Formula; System; Functional; Remark; Result
a-HfO2 with a surface OH coverage of 6.7 per nm²; "reaction O-H* + Hf(NEtMe)4 → O-Hf(NEtMe)3* + HNEtMe (Hf(NEtMe)4 = tetrakis(ethylmethylamido)hafnium) at a full inhibitor layer of acetylacetone (enol) (bound by Hacac + OH* → C5H7O2* + H2O; 3.3 per nm²), less one molecule per cell,, 1.19 nm² cell"; ωB97M-V//r2SCAN+rVV10; "not checked against measurements; crowded by its periodic images; one patch of a glass that a learned potential made"; activation barrier (from the adsorbed state) 1.40 eV
NH2/NH-terminated β-Si3N4(0001) (6.0 NH2/nm², 6.0 NH/nm²); "etch step (*N)SnF3 + HF(g) → *NH + SnF4(g) (HF breaking the last Sn-N back bond; once the site has reacted with 2 HF; Sn in place of the reacting Si atom; the site also has a dative bond to *NH; the site also has a dative bond to *NH2), 1.50 nm² cell"; RPBE//r2SCAN+rVV10; r2SCAN+rVV10 missed its lab check on barriers; "activation barrier (from the adsorbed state) 1.25 eV; transition-state energy (relative to the separated reactants) 0.81 eV; reverse barrier (from the adsorbed products) 2.14 eV; overall barrier (largest rise from any state to a later one, desorption included) 1.25 eV"